Calculated properties

At the r2SCAN+rVV10 level, the reaction O-SbCl2* + H2O + H2O → O-SbCl(OH)* + HCl + H2O (co-reactant's ligand exchange; following O-H* + SbCl3 → O-SbCl2* + HCl; the grafted Sb is bonded to one O of the surface) on α-cristobalite SiO2(101) with 4.9 single silanols per nm² (1.63 nm² cell) (remark: the saddle may be that of another motion) shows a zero-point energy correction to the activation energy from the adsorbed state of -0.07 eV and a ZPE correction to the transition state energy, referenced to the separated reactants of 0.15 eV.